Simulation summary

compound  space group  method  near-Fermi-level density of states (DOS, window half-width ≈ 0.2 eV) [states/eV per atom]  spin polarisation in the vicinity of the Fermi level [%]  largest on-site spin moment [Bohr magnetons]
Co5Ru2  C2/m  DFT (PBEsol)  1.452  -11.63  0.935